| Formula | Space group | Case | Method | Remark | Result |
|---|---|---|---|---|---|
| Ca3Ni7B2 | R-3m | r2SCAN structure | LAK | - | ρ₀λ product along a (constant mean free path approximation) 54.6 ×10⁻¹⁶ Ω m²; product of bulk resistivity and electron mean free path for current along c, with constant mean free path 26.2 ×10⁻¹⁶ Ω m²; resistivity times electron mean free path (same λ for all states, from the directional mean of the conductivity) 40.1 ×10⁻¹⁶ Ω m² |
| TiBe12 | I4/mmm | r2SCAN structure | HSE06 hybrid DFT | - | ρ₀λ product along a (constant mean free path approximation) 16.7 ×10⁻¹⁶ Ω m²; product of bulk resistivity and electron mean free path for current along c, with constant mean free path 8.19 ×10⁻¹⁶ Ω m²; resistivity times electron mean free path (same λ for all states, from the directional mean of the conductivity) 12.4 ×10⁻¹⁶ Ω m² |
| SrRh2P2 | I4/mmm | r2SCAN structure | DFT (PBEsol) | - | ρ₀λ product along a (constant mean free path approximation) 12.9 ×10⁻¹⁶ Ω m²; product of bulk resistivity and electron mean free path for current along c, with constant mean free path 16.0 ×10⁻¹⁶ Ω m²; resistivity times electron mean free path (same λ for all states, from the directional mean of the conductivity) 13.8 ×10⁻¹⁶ Ω m² |
| famatinite-type Cu3AsSe4 | - | r2SCAN structure | DFT (PBEsol) | - | ρ₀λ product along a (constant mean free path approximation) 36.1 ×10⁻¹⁶ Ω m²; product of bulk resistivity and electron mean free path for current along c, with constant mean free path 45.2 ×10⁻¹⁶ Ω m²; resistivity times electron mean free path (same λ for all states, from the directional mean of the conductivity) 38.7 ×10⁻¹⁶ Ω m² |
| SrPd5 | P6/mmm | r2SCAN structure | r2SCAN meta-GGA | - | ρ₀λ product along a (constant mean free path approximation) 13.0 ×10⁻¹⁶ Ω m²; product of bulk resistivity and electron mean free path for current along c, with constant mean free path 7.28 ×10⁻¹⁶ Ω m²; resistivity times electron mean free path (same λ for all states, from the directional mean of the conductivity) 10.3 ×10⁻¹⁶ Ω m² |
| HfCo3B2 | P6/mmm | r2SCAN structure | r2SCAN meta-GGA | the lattice has imaginary phonons at 295 K in one or more functionals | ρ₀λ product along a (constant mean free path approximation) 23.4 ×10⁻¹⁶ Ω m²; product of bulk resistivity and electron mean free path for current along c, with constant mean free path 6.00 ×10⁻¹⁶ Ω m²; resistivity times electron mean free path (same λ for all states, from the directional mean of the conductivity) 11.9 ×10⁻¹⁶ Ω m² |
| Li2AgSn | F-43m | - | TASK | not checked against measurements | ρλ at constant λ 12.2 ×10⁻¹⁶ Ω m² |
| Ta3B2 | P4/mbm | r2SCAN structure | r2SCAN meta-GGA | - | ρ₀λ product along a (constant mean free path approximation) 18.0 ×10⁻¹⁶ Ω m²; product of bulk resistivity and electron mean free path for current along c, with constant mean free path 11.4 ×10⁻¹⁶ Ω m²; resistivity times electron mean free path (same λ for all states, from the directional mean of the conductivity) 15.1 ×10⁻¹⁶ Ω m² |
| LaIrGe3 | I4mm | r2SCAN structure | HSE06 hybrid DFT | - | ρ₀λ product along a (constant mean free path approximation) 25.6 ×10⁻¹⁶ Ω m²; product of bulk resistivity and electron mean free path for current along c, with constant mean free path 18.5 ×10⁻¹⁶ Ω m²; resistivity times electron mean free path (same λ for all states, from the directional mean of the conductivity) 22.7 ×10⁻¹⁶ Ω m² |
| MgRuSn4 | I4/mcm | r2SCAN structure | r²SCAN+SOC | - | ρ₀λ product along a (constant mean free path approximation) 78.0 ×10⁻¹⁶ Ω m²; product of bulk resistivity and electron mean free path for current along c, with constant mean free path 24.8 ×10⁻¹⁶ Ω m²; resistivity times electron mean free path (same λ for all states, from the directional mean of the conductivity) 45.4 ×10⁻¹⁶ Ω m² |
| Hf3Si2 | P4/mbm | r2SCAN structure | HSE06 hybrid DFT | - | ρ₀λ product along a (constant mean free path approximation) 19.1 ×10⁻¹⁶ Ω m²; product of bulk resistivity and electron mean free path for current along c, with constant mean free path 12.1 ×10⁻¹⁶ Ω m²; resistivity times electron mean free path (same λ for all states, from the directional mean of the conductivity) 16.0 ×10⁻¹⁶ Ω m² |
| FeSi-type RhSi | - | r2SCAN structure | r²SCAN+SOC | - | ρλ at constant λ 78.1 ×10⁻¹⁶ Ω m² |
| PdAl | P213 | - | LAK | not checked against measurements | ρλ at constant λ 18.1 ×10⁻¹⁶ Ω m² |
| YCuIn | P-62m | r2SCAN structure | LAK | - | ρ₀λ product along a (constant mean free path approximation) 39.2 ×10⁻¹⁶ Ω m²; product of bulk resistivity and electron mean free path for current along c, with constant mean free path 9.73 ×10⁻¹⁶ Ω m²; resistivity times electron mean free path (same λ for all states, from the directional mean of the conductivity) 19.5 ×10⁻¹⁶ Ω m² |
| Al8Mo3 | C2/m | - | r2SCAN meta-GGA | not checked against measurements; it has a gap in HSE06, so may be no metal | product of resistivity and mean free path along the a axis, (ρλ)_xx, constant-λ model 376 ×10⁻¹⁶ Ω m²; ρ_yy λ along b in the constant-mean-free-path approximation 655 ×10⁻¹⁶ Ω m²; zz component of the ρλ product, constant mean free path approximation 418 ×10⁻¹⁶ Ω m²; (ρλ)_xz, constant mean free path -34.1 ×10⁻¹⁶ Ω m²; orientation-averaged ρ₀λ figure of merit in the constant-mean-free-path approximation 453 ×10⁻¹⁶ Ω m² |
| Na3AgIn2 | Fd-3m | r2SCAN structure | LAK | - | ρλ at constant λ 31.1 ×10⁻¹⁶ Ω m² |
| L12 Al3Sc | Pm-3m | - | HSE06 hybrid DFT | not checked against measurements | ρλ at constant λ 13.3 ×10⁻¹⁶ Ω m² |
| L12 Pt3Zn | Pm-3m | r2SCAN structure | r²SCAN+SOC | - | ρλ at constant λ 7.39 ×10⁻¹⁶ Ω m² |
| Sr2Cu2O5 | Pbam | r2SCAN structure, axes c < a < b | r²SCAN+SOC | it has a gap, or nearly one, in some functional, so may be no metal | ρ₀λ product along a (constant mean free path approximation) 78.5 ×10⁻¹⁶ Ω m²; (ρ₀λ)_b, constant mean free path 138 ×10⁻¹⁶ Ω m²; product of bulk resistivity and electron mean free path for current along c, with constant mean free path 29.9 ×10⁻¹⁶ Ω m²; resistivity times electron mean free path (same λ for all states, from the directional mean of the conductivity) 56.1 ×10⁻¹⁶ Ω m² |
| CaPtSi | Pnma | r2SCAN structure, axes b < a < c | r²SCAN+SOC | - | ρ₀λ product along a (constant mean free path approximation) 23.8 ×10⁻¹⁶ Ω m²; (ρ₀λ)_b, constant mean free path 12.0 ×10⁻¹⁶ Ω m²; product of bulk resistivity and electron mean free path for current along c, with constant mean free path 22.1 ×10⁻¹⁶ Ω m²; resistivity times electron mean free path (same λ for all states, from the directional mean of the conductivity) 17.6 ×10⁻¹⁶ Ω m² |
| ScPdZn | Cmcm | r2SCAN structure, axes a < c < b | r²SCAN+SOC | - | ρ₀λ product along a (constant mean free path approximation) 10.5 ×10⁻¹⁶ Ω m²; (ρ₀λ)_b, constant mean free path 13.6 ×10⁻¹⁶ Ω m²; product of bulk resistivity and electron mean free path for current along c, with constant mean free path 14.3 ×10⁻¹⁶ Ω m²; resistivity times electron mean free path (same λ for all states, from the directional mean of the conductivity) 12.6 ×10⁻¹⁶ Ω m² |
| Ba4Bi3 | I-43d | r2SCAN structure | LAK | without dispersion, so weakly bound layers or chains may lie too far apart | ρλ at constant λ 44.5 ×10⁻¹⁶ Ω m² |
| Au2PbP2 | Cmcm | r2SCAN structure, axes a < c < b | HSE06 hybrid DFT | - | ρ₀λ product along a (constant mean free path approximation) 13.3 ×10⁻¹⁶ Ω m²; (ρ₀λ)_b, constant mean free path 19.2 ×10⁻¹⁶ Ω m²; product of bulk resistivity and electron mean free path for current along c, with constant mean free path 16.5 ×10⁻¹⁶ Ω m²; resistivity times electron mean free path (same λ for all states, from the directional mean of the conductivity) 16.0 ×10⁻¹⁶ Ω m² |
| LiNi2Sn | Fm-3m | - | r2SCAN meta-GGA | not checked against measurements; the lattice has imaginary phonons at 295 K in one or more functionals | ρλ at constant λ 7.33 ×10⁻¹⁶ Ω m² |